Computed values

According to DFT-PBEsol, orthorhombic RuB2 (under biaxial strain of -0.5% in the (100) plane) has a min. optical phonon freq. at Γ (imag. as negative) of 137.1 cm-1.

At the HISS+SOC level, LaNiBi (F-43m) (+1.2% shear strain between [001] and [110]) shows a min. optical phonon freq. at Γ (imag. as negative) of 109.2 cm-1.

At the PET-OMAD-S (machine-learned potential) level, In2SnSe4 (C2/m) shows a min. optical phonon freq. at Γ (imag. as negative) of 52.88 cm-1.

According to DFT-PBEsol, Sc2Ga3N5 (Imm2) has a min. optical phonon freq. at Γ (imag. as negative) of 113.9 cm-1, a ⟨ε_∞⟩ of 6.475 and a direction-averaged n(0) of 2.545.

According to DFT-r2SCAN, famatinite-type Cu3AsSe4 (+0.8% uniaxial strain parallel to [001]) has a min. optical phonon freq. at Γ (imag. as negative) of 62.84 cm-1.

At the MEAM (force field) level, VPd2 (Immm) (-1.6% uniaxial strain parallel to [001]) shows a min. optical phonon freq. at Γ (imag. as negative) of 134.5 cm-1.

According to DFT-r2SCAN, hcp Cd (P6_3/mmc) (-2.25% uniaxial strain parallel to [11-20]) has a min. optical phonon freq. at Γ (imag. as negative) of 30.73 cm-1.

According to rVV10, BiSeBr (P2_1/m) (+3.38% shear deformation between [010] and [100]) has a min. optical phonon freq. at Γ (imag. as negative) of 26.79 cm-1.